Relaxed structures from a DFT study of Al(N(CH3)2)(EtCp) adsorbed on Al-terminated Ni2Al3(10-11)

They can include metastable forms and reference structures, such as a clean host or a free molecule. Learned potentials proposed many of the starting structures, and made any amorphous part.

A slab (Al97C9H15NNi48), relaxed in rev-vdW-DF2 with the first 80 atoms held:
170
Lattice="14.4624 0 0 -5.5086 13.3723 0 0 0 27.5" pbc="T T F"
Al 3.022 0.398 6
Al 11.372 2.069 6
Al 5.26 3.741 6
Al -0.852 5.412 6
Al 7.498 7.084 6
Al 1.386 8.755 6
Al 9.737 10.427 6
Al 3.625 12.099 6
Al 5.679 1.039 6.108
Al 8.526 1.554 6.054
Al -0.432 2.711 6.108
Al 2.414 3.226 6.054
Al 7.918 4.382 6.108
Al 10.764 4.897 6.054
Al 1.806 6.054 6.108
Al 4.652 6.569 6.054
Al 10.156 7.725 6.108
Al -1.46 8.24 6.054
Al 4.044 9.397 6.108
Al 6.891 9.912 6.054
Al -2.068 11.068 6.108
Al 0.779 11.583 6.054
Al 6.283 12.74 6.108
Al -5.333 13.255 6.054
Ni 1.365 1.507 7.418
Ni 9.716 3.178 7.418
Ni 3.604 4.85 7.418
Ni -2.508 6.521 7.418
Ni 5.842 8.193 7.418
Ni -0.27 9.864 7.418
Ni 8.081 11.536 7.418
Ni 1.969 13.207 7.418
Ni 10.133 0.478 7.528
Ni 4.022 2.149 7.528
Ni 12.372 3.821 7.528
Ni 6.26 5.492 7.528
Ni 0.148 7.164 7.528
Ni 8.498 8.835 7.528
Ni 2.386 10.507 7.528
Ni -3.725 12.178 7.528
Al 5.819 0.945 8.839
Al -0.292 2.617 8.839
Al 8.058 4.288 8.839
Al 1.946 5.96 8.839
Al 10.296 7.631 8.839
Al 4.184 9.303 8.839
Al -1.928 10.974 8.839
Al 6.423 12.646 8.839
Al 2.973 0.43 8.892
Al 8.477 1.587 8.946
Al 11.324 2.102 8.892
Al 2.365 3.258 8.946
Al 5.212 3.773 8.892
Al 10.716 4.929 8.946
Al -0.9 5.445 8.892
Al 4.604 6.601 8.946
Al 7.45 7.116 8.892
Al -1.508 8.273 8.946
Al 1.338 8.788 8.892
Al 6.843 9.944 8.946
Al 9.689 10.459 8.892
Al 0.73 11.616 8.946
Al 3.577 12.131 8.892
Al -5.381 13.287 8.946
Ni 10.275 0.383 10.257
Ni 4.163 2.054 10.257
Ni 12.514 3.726 10.257
Ni 6.402 5.397 10.257
Ni 0.29 7.069 10.257
Ni 8.64 8.74 10.257
Ni 2.529 10.412 10.257
Ni -3.583 12.083 10.257
Ni 12.932 1.025 10.366
Ni 6.82 2.696 10.366
Ni 0.708 4.368 10.366
Ni 9.058 6.04 10.366
Ni 2.946 7.711 10.366
Ni -3.166 9.383 10.366
Ni 5.185 11.054 10.366
Ni -0.927 12.726 10.366
Al 8.597 1.486 11.644
Al 2.488 3.18 11.64
Al 4.742 6.519 11.628
Al -1.373 8.215 11.629
Al 6.953 9.85 11.623
Al 2.929 0.479 11.743
Al 5.804 0.947 11.697
Al -0.327 2.644 11.719
Al 8.034 4.305 11.718
Al 10.855 4.847 11.651
Al 1.933 5.973 11.706
Al 10.291 7.648 11.713
Al 0.88 11.511 11.703
Al 6.398 12.651 11.708
Al -5.247 13.197 11.665
Al 11.278 2.126 11.773
Al 5.172 3.795 11.781
Al -0.931 5.482 11.786
Al 7.436 7.131 11.779
Al 1.299 8.798 11.777
Al 4.131 9.341 11.767
Al 9.632 10.471 11.756
Al -1.995 11.013 11.776
Al 3.55 12.152 11.825
Ni 13.079 0.912 13.191
Ni 6.985 2.582 13.191
Ni 0.889 4.257 13.222
Ni 9.248 5.92 13.202
Ni 3.161 7.598 13.199
Ni 5.816 8.218 13.243
Ni -2.956 9.272 13.232
Ni -0.321 9.951 13.216
Ni 5.366 10.893 13.241
Ni -0.798 12.605 13.168
Ni 1.256 1.567 13.258
Ni 9.626 3.226 13.283
Ni 3.503 4.891 13.276
Ni -2.58 6.593 13.296
Ni 8.001 11.608 13.253
Ni 1.86 13.253 13.267
Al 7.298 9.685 14.348
Al 2.944 0.259 14.405
Al 5.537 1.094 14.417
Al 8.764 1.345 14.423
Al 2.718 2.981 14.403
Al 11.028 4.723 14.432
Al 1.695 6.188 14.43
Al 4.939 6.357 14.377
Al 10.051 7.839 14.438
Al -1.062 8.061 14.366
Al 9.861 10.557 14.432
Al 11.366 2.047 14.486
Al -0.512 2.754 14.478
Al 5.277 3.728 14.497
Al 7.859 4.409 14.482
Al -0.842 5.396 14.503
Al 7.526 7.032 14.507
Al 1.504 8.917 14.456
Al 6.181 12.768 14.459
Al -5.172 13.144 14.498
Al 3.58 12.027 14.573
Al 4.234 9.257 14.66
Al 0.8 11.61 14.71
Al -1.931 10.95 14.761
Al 2.631 10.437 16.458
H -2.62 8.521 16.585
N 4.215 9.258 16.67
C -1.198 11.029 16.712
C 0.235 11.632 16.708
H 3.04 7.499 16.872
H 5.609 10.849 16.867
H 0.254 12.696 16.999
H 4.79 7.268 17.212
H 6.287 9.217 17.194
H -1.937 11.659 17.25
C 3.933 7.962 17.319
C 5.398 9.866 17.314
C -1.031 9.709 17.399
C -2.18 8.762 17.578
C 1.09 10.753 17.674
H -1.085 6.891 17.792
C 0.221 9.559 17.897
H -2.997 9.307 18.092
C -1.867 7.465 18.315
H -2.761 6.828 18.383
H 3.748 8.102 18.399
H 5.225 10.007 18.396
H 0.555 8.683 18.46
H 1.349 11.254 18.625
H -1.512 7.661 19.338

A slab (Al97C9H15NNi48), relaxed in rev-vdW-DF2 with the first 80 atoms held:
170
Lattice="14.4624 0 0 -5.5086 13.3723 0 0 0 27.5" pbc="T T F"
Al 3.022 0.398 6
Al 11.372 2.069 6
Al 5.26 3.741 6
Al -0.852 5.412 6
Al 7.498 7.084 6
Al 1.386 8.755 6
Al 9.737 10.427 6
Al 3.625 12.099 6
Al 5.679 1.039 6.108
Al 8.526 1.554 6.054
Al -0.432 2.711 6.108
Al 2.414 3.226 6.054
Al 7.918 4.382 6.108
Al 10.764 4.897 6.054
Al 1.806 6.054 6.108
Al 4.652 6.569 6.054
Al 10.156 7.725 6.108
Al -1.46 8.24 6.054
Al 4.044 9.397 6.108
Al 6.891 9.912 6.054
Al -2.068 11.068 6.108
Al 0.779 11.583 6.054
Al 6.283 12.74 6.108
Al -5.333 13.255 6.054
Ni 1.365 1.507 7.418
Ni 9.716 3.178 7.418
Ni 3.604 4.85 7.418
Ni -2.508 6.521 7.418
Ni 5.842 8.193 7.418
Ni -0.27 9.864 7.418
Ni 8.081 11.536 7.418
Ni 1.969 13.207 7.418
Ni 10.133 0.478 7.528
Ni 4.022 2.149 7.528
Ni 12.372 3.821 7.528
Ni 6.26 5.492 7.528
Ni 0.148 7.164 7.528
Ni 8.498 8.835 7.528
Ni 2.386 10.507 7.528
Ni -3.725 12.178 7.528
Al 5.819 0.945 8.839
Al -0.292 2.617 8.839
Al 8.058 4.288 8.839
Al 1.946 5.96 8.839
Al 10.296 7.631 8.839
Al 4.184 9.303 8.839
Al -1.928 10.974 8.839
Al 6.423 12.646 8.839
Al 2.973 0.43 8.892
Al 8.477 1.587 8.946
Al 11.324 2.102 8.892
Al 2.365 3.258 8.946
Al 5.212 3.773 8.892
Al 10.716 4.929 8.946
Al -0.9 5.445 8.892
Al 4.604 6.601 8.946
Al 7.45 7.116 8.892
Al -1.508 8.273 8.946
Al 1.338 8.788 8.892
Al 6.843 9.944 8.946
Al 9.689 10.459 8.892
Al 0.73 11.616 8.946
Al 3.577 12.131 8.892
Al -5.381 13.287 8.946
Ni 10.275 0.383 10.257
Ni 4.163 2.054 10.257
Ni 12.514 3.726 10.257
Ni 6.402 5.397 10.257
Ni 0.29 7.069 10.257
Ni 8.64 8.74 10.257
Ni 2.529 10.412 10.257
Ni -3.583 12.083 10.257
Ni 12.932 1.025 10.366
Ni 6.82 2.696 10.366
Ni 0.708 4.368 10.366
Ni 9.058 6.04 10.366
Ni 2.946 7.711 10.366
Ni -3.166 9.383 10.366
Ni 5.185 11.054 10.366
Ni -0.927 12.726 10.366
Al 8.607 1.493 11.637
Al 10.846 4.844 11.65
Al 4.726 6.503 11.644
Al -1.383 8.18 11.646
Al 6.975 9.857 11.643
Al 0.869 11.525 11.636
Al -5.242 13.211 11.649
Al 5.777 0.971 11.73
Al -0.306 2.627 11.706
Al 2.515 3.167 11.696
Al 8.036 4.302 11.711
Al 1.929 5.973 11.705
Al 10.266 7.65 11.721
Al 4.158 9.327 11.72
Al -1.953 10.983 11.706
Al 6.398 12.662 11.719
Al 2.939 0.457 11.799
Al 11.286 2.128 11.776
Al 5.181 3.795 11.821
Al -0.941 5.471 11.779
Al 7.412 7.137 11.779
Al 1.298 8.81 11.772
Al 9.655 10.486 11.784
Al 3.552 12.15 11.77
Ni 13.092 0.904 13.188
Ni 6.986 2.562 13.177
Ni 0.851 4.275 13.185
Ni 9.225 5.915 13.21
Ni 3.119 7.618 13.174
Ni -2.988 9.269 13.211
Ni 5.375 10.928 13.205
Ni -0.749 12.603 13.151
Ni 1.915 13.235 13.247
Ni 1.306 1.607 13.301
Ni 9.626 3.231 13.275
Ni 3.49 4.891 13.29
Ni -2.606 6.582 13.283
Ni 5.76 8.244 13.275
Ni -0.355 9.914 13.267
Ni 8.011 11.603 13.287
Al 8.779 1.37 14.419
Al -0.531 2.756 14.446
Al 11.019 4.713 14.436
Al 1.731 6.136 14.449
Al 4.892 6.378 14.412
Al -1.185 8.062 14.43
Al 7.186 9.719 14.42
Al 1.006 11.425 14.434
Al -5.045 13.112 14.42
Al 3.092 0.433 14.527
Al 5.735 0.972 14.525
Al 11.372 2.046 14.49
Al 7.82 4.403 14.468
Al -0.851 5.407 14.497
Al 7.494 7.048 14.495
Al 10.064 7.783 14.475
Al 1.417 8.775 14.482
Al 4.002 9.425 14.492
Al 9.775 10.442 14.502
Al -2.116 11.138 14.465
Al 3.641 12.062 14.483
Al 6.216 12.779 14.483
Al 5.248 3.683 14.572
Al 2.433 3.236 14.692
Al 4.208 2.031 16.433
H 7.525 2.507 16.71
N 2.557 3.109 16.697
H 1.259 1.438 16.909
H 3.642 4.923 16.931
H 1.596 12.526 17.227
H 0.52 3.016 17.336
C 1.447 2.414 17.382
C 2.808 4.383 17.406
H 1.909 5.026 17.386
C 0.755 13.132 17.57
H 8.443 1.383 17.73
C 7.537 2.014 17.711
H -0.892 11.625 17.745
C 6.334 1.133 17.845
C -0.548 12.651 17.871
C 4.188 0.346 18.319
C 5.013 1.55 18.286
H 1.691 2.248 18.446
H 3.069 4.195 18.463
H 8.562 3.709 18.613
H 3.163 0.293 18.683
H 6.795 3.819 18.686
C 7.644 3.122 18.761
H 4.841 2.413 18.935
H 7.659 2.706 19.779

A slab (Al97C9H15NNi48), relaxed in rev-vdW-DF2 with the first 80 atoms held:
170
Lattice="14.4624 0 0 -5.5086 13.3723 0 0 0 27.5" pbc="T T F"
Al 3.022 0.398 6
Al 11.372 2.069 6
Al 5.26 3.741 6
Al -0.852 5.412 6
Al 7.498 7.084 6
Al 1.386 8.755 6
Al 9.737 10.427 6
Al 3.625 12.099 6
Al 5.679 1.039 6.108
Al 8.526 1.554 6.054
Al -0.432 2.711 6.108
Al 2.414 3.226 6.054
Al 7.918 4.382 6.108
Al 10.764 4.897 6.054
Al 1.806 6.054 6.108
Al 4.652 6.569 6.054
Al 10.156 7.725 6.108
Al -1.46 8.24 6.054
Al 4.044 9.397 6.108
Al 6.891 9.912 6.054
Al -2.068 11.068 6.108
Al 0.779 11.583 6.054
Al 6.283 12.74 6.108
Al -5.333 13.255 6.054
Ni 1.365 1.507 7.418
Ni 9.716 3.178 7.418
Ni 3.604 4.85 7.418
Ni -2.508 6.521 7.418
Ni 5.842 8.193 7.418
Ni -0.27 9.864 7.418
Ni 8.081 11.536 7.418
Ni 1.969 13.207 7.418
Ni 10.133 0.478 7.528
Ni 4.022 2.149 7.528
Ni 12.372 3.821 7.528
Ni 6.26 5.492 7.528
Ni 0.148 7.164 7.528
Ni 8.498 8.835 7.528
Ni 2.386 10.507 7.528
Ni -3.725 12.178 7.528
Al 5.819 0.945 8.839
Al -0.292 2.617 8.839
Al 8.058 4.288 8.839
Al 1.946 5.96 8.839
Al 10.296 7.631 8.839
Al 4.184 9.303 8.839
Al -1.928 10.974 8.839
Al 6.423 12.646 8.839
Al 2.973 0.43 8.892
Al 8.477 1.587 8.946
Al 11.324 2.102 8.892
Al 2.365 3.258 8.946
Al 5.212 3.773 8.892
Al 10.716 4.929 8.946
Al -0.9 5.445 8.892
Al 4.604 6.601 8.946
Al 7.45 7.116 8.892
Al -1.508 8.273 8.946
Al 1.338 8.788 8.892
Al 6.843 9.944 8.946
Al 9.689 10.459 8.892
Al 0.73 11.616 8.946
Al 3.577 12.131 8.892
Al -5.381 13.287 8.946
Ni 10.275 0.383 10.257
Ni 4.163 2.054 10.257
Ni 12.514 3.726 10.257
Ni 6.402 5.397 10.257
Ni 0.29 7.069 10.257
Ni 8.64 8.74 10.257
Ni 2.529 10.412 10.257
Ni -3.583 12.083 10.257
Ni 12.932 1.025 10.366
Ni 6.82 2.696 10.366
Ni 0.708 4.368 10.366
Ni 9.058 6.04 10.366
Ni 2.946 7.711 10.366
Ni -3.166 9.383 10.366
Ni 5.185 11.054 10.366
Ni -0.927 12.726 10.366
Al 8.614 1.512 11.643
Al 2.5 3.163 11.631
Al 4.739 6.52 11.648
Al -1.385 8.17 11.649
Al 6.968 9.857 11.648
Al 0.861 11.526 11.643
Al -5.245 13.199 11.643
Al 5.789 0.96 11.717
Al -0.33 2.643 11.726
Al 8.038 4.3 11.706
Al 10.859 4.827 11.696
Al 1.933 5.974 11.699
Al 10.285 7.638 11.707
Al 4.155 9.326 11.723
Al -1.953 10.992 11.72
Al 6.398 12.663 11.717
Al 2.946 0.445 11.769
Al 11.29 2.121 11.817
Al 5.174 3.801 11.773
Al -0.935 5.462 11.809
Al 7.411 7.145 11.779
Al 1.301 8.808 11.782
Al 9.649 10.482 11.773
Al 3.541 12.159 11.779
Ni 13.116 0.922 13.177
Ni 1.316 1.54 13.243
Ni 6.969 2.574 13.174
Ni 0.89 4.242 13.16
Ni 9.199 5.944 13.184
Ni 3.117 7.592 13.21
Ni -2.99 9.277 13.186
Ni 5.366 10.949 13.217
Ni -0.74 12.596 13.204
Ni 9.635 3.269 13.286
Ni 3.523 4.91 13.264
Ni -2.621 6.534 13.309
Ni 5.748 8.259 13.283
Ni -0.355 9.906 13.281
Ni 7.998 11.595 13.272
Ni 1.889 13.269 13.277
Al 8.792 1.41 14.411
Al 2.671 3.053 14.412
Al 1.714 6.08 14.446
Al 4.909 6.39 14.435
Al 10.071 7.804 14.444
Al -1.212 8.031 14.421
Al 7.17 9.736 14.43
Al 1.071 11.388 14.419
Al -5.094 13.102 14.439
Al 3.042 0.371 14.484
Al 5.615 1.078 14.481
Al -0.353 2.677 14.524
Al 5.262 3.721 14.487
Al 7.819 4.416 14.45
Al -0.853 5.335 14.549
Al 7.497 7.076 14.497
Al 1.388 8.723 14.5
Al 3.957 9.461 14.479
Al 9.768 10.446 14.483
Al -2.115 11.1 14.489
Al 3.66 12.121 14.493
Al 6.236 12.822 14.482
Al 11.421 2.108 14.56
Al 10.756 4.877 14.695
Al 12.545 3.698 16.437
N 10.918 4.805 16.703
H 9.662 3.105 16.937
H 2.106 5.379 16.855
H -2.502 6.646 16.917
H 1.932 2.379 17.171
H 10.211 6.728 17.309
C 9.834 4.085 17.407
H 8.893 4.665 17.377
C 11.122 6.104 17.379
H -0.356 1.018 17.49
C 0.995 2.788 17.554
C -0.196 2.074 17.704
C 1.834 5.215 17.926
C 0.805 4.13 18
H 0.524 6.949 18.003
C -1.194 2.97 18.244
C -0.518 4.247 18.436
H 2.773 4.865 18.392
H 11.346 5.954 18.449
H 2.211 7.296 18.429
H 10.101 3.923 18.467
C 1.409 6.551 18.524
H 12.404 2.637 18.823
H -0.964 5.127 18.895
H 1.162 6.45 19.592

A slab (Al97C9H15NNi48), relaxed in rev-vdW-DF2 with the first 80 atoms held:
170
Lattice="14.4624 0 0 -5.5086 13.3723 0 0 0 27.5" pbc="T T F"
Al 3.022 0.398 6
Al 11.372 2.069 6
Al 5.26 3.741 6
Al -0.852 5.412 6
Al 7.498 7.084 6
Al 1.386 8.755 6
Al 9.737 10.427 6
Al 3.625 12.099 6
Al 5.679 1.039 6.108
Al 8.526 1.554 6.054
Al -0.432 2.711 6.108
Al 2.414 3.226 6.054
Al 7.918 4.382 6.108
Al 10.764 4.897 6.054
Al 1.806 6.054 6.108
Al 4.652 6.569 6.054
Al 10.156 7.725 6.108
Al -1.46 8.24 6.054
Al 4.044 9.397 6.108
Al 6.891 9.912 6.054
Al -2.068 11.068 6.108
Al 0.779 11.583 6.054
Al 6.283 12.74 6.108
Al -5.333 13.255 6.054
Ni 1.365 1.507 7.418
Ni 9.716 3.178 7.418
Ni 3.604 4.85 7.418
Ni -2.508 6.521 7.418
Ni 5.842 8.193 7.418
Ni -0.27 9.864 7.418
Ni 8.081 11.536 7.418
Ni 1.969 13.207 7.418
Ni 10.133 0.478 7.528
Ni 4.022 2.149 7.528
Ni 12.372 3.821 7.528
Ni 6.26 5.492 7.528
Ni 0.148 7.164 7.528
Ni 8.498 8.835 7.528
Ni 2.386 10.507 7.528
Ni -3.725 12.178 7.528
Al 5.819 0.945 8.839
Al -0.292 2.617 8.839
Al 8.058 4.288 8.839
Al 1.946 5.96 8.839
Al 10.296 7.631 8.839
Al 4.184 9.303 8.839
Al -1.928 10.974 8.839
Al 6.423 12.646 8.839
Al 2.973 0.43 8.892
Al 8.477 1.587 8.946
Al 11.324 2.102 8.892
Al 2.365 3.258 8.946
Al 5.212 3.773 8.892
Al 10.716 4.929 8.946
Al -0.9 5.445 8.892
Al 4.604 6.601 8.946
Al 7.45 7.116 8.892
Al -1.508 8.273 8.946
Al 1.338 8.788 8.892
Al 6.843 9.944 8.946
Al 9.689 10.459 8.892
Al 0.73 11.616 8.946
Al 3.577 12.131 8.892
Al -5.381 13.287 8.946
Ni 10.275 0.383 10.257
Ni 4.163 2.054 10.257
Ni 12.514 3.726 10.257
Ni 6.402 5.397 10.257
Ni 0.29 7.069 10.257
Ni 8.64 8.74 10.257
Ni 2.529 10.412 10.257
Ni -3.583 12.083 10.257
Ni 12.932 1.025 10.366
Ni 6.82 2.696 10.366
Ni 0.708 4.368 10.366
Ni 9.058 6.04 10.366
Ni 2.946 7.711 10.366
Ni -3.166 9.383 10.366
Ni 5.185 11.054 10.366
Ni -0.927 12.726 10.366
Al 8.608 1.502 11.65
Al 2.499 3.167 11.646
Al 10.847 4.852 11.63
Al 4.736 6.52 11.635
Al -1.377 8.18 11.626
Al 0.863 11.531 11.646
Al -5.262 13.185 11.645
Al 5.791 0.966 11.717
Al -0.312 2.627 11.713
Al 8.039 4.311 11.716
Al 1.921 5.973 11.717
Al 4.165 9.311 11.692
Al 6.987 9.85 11.671
Al -1.945 10.985 11.709
Al 6.392 12.668 11.725
Al 2.933 0.45 11.779
Al 11.288 2.13 11.773
Al 5.177 3.8 11.781
Al -0.919 5.456 11.774
Al 7.415 7.139 11.807
Al 10.253 7.663 11.754
Al 1.305 8.811 11.773
Al 9.666 10.478 11.822
Al 3.531 12.162 11.769
Ni 13.102 0.905 13.191
Ni 6.99 2.597 13.199
Ni 0.898 4.234 13.203
Ni 9.266 5.947 13.235
Ni -2.538 6.542 13.237
Ni 3.116 7.587 13.184
Ni 5.753 8.264 13.244
Ni -2.973 9.234 13.206
Ni 5.326 10.956 13.161
Ni -0.752 12.607 13.203
Ni 1.275 1.547 13.288
Ni 9.624 3.23 13.271
Ni 3.528 4.908 13.283
Ni -0.332 9.931 13.259
Ni 7.985 11.564 13.271
Ni 1.877 13.275 13.277
Al 8.75 1.403 14.449
Al 2.695 3.031 14.427
Al 11.088 4.665 14.375
Al 4.94 6.413 14.412
Al -1.141 8.048 14.376
Al 3.976 9.44 14.439
Al 1.054 11.411 14.435
Al -5.091 13.046 14.434
Al 3.021 0.36 14.493
Al 5.592 1.099 14.473
Al 11.359 2.004 14.482
Al -0.522 2.749 14.468
Al 5.282 3.746 14.502
Al 7.844 4.47 14.463
Al -0.801 5.39 14.498
Al 1.754 6.097 14.48
Al 1.42 8.754 14.485
Al -2.138 11.092 14.456
Al 3.653 12.118 14.479
Al 6.262 12.747 14.512
Al 7.536 7.16 14.551
Al 10.358 7.613 14.642
Al 6.961 9.839 14.564
Al 9.734 10.367 14.569
Al 8.691 8.766 16.401
N 10.278 7.615 16.66
H 4.72 6.866 16.835
H 9.195 5.797 16.855
H -2.88 9.277 16.884
H 4.78 10.114 17.039
H 10.959 5.655 17.174
H -2.122 7.681 17.221
C 10.068 6.301 17.297
C -3.046 8.282 17.325
C 5.697 9.668 17.43
H 7.101 11.397 17.371
C 6.913 10.344 17.575
H 3.028 8.548 17.655
C 4.785 7.268 17.877
C 5.832 8.337 17.925
H 2.664 6.909 18.227
C 7.868 9.429 18.176
C 3.391 7.732 18.3
H 9.89 6.419 18.381
C 7.136 8.193 18.398
H -3.246 8.409 18.404
H 5.108 6.408 18.486
H 8.707 9.766 18.792
H 7.541 7.298 18.872
H 3.4 8.1 19.337
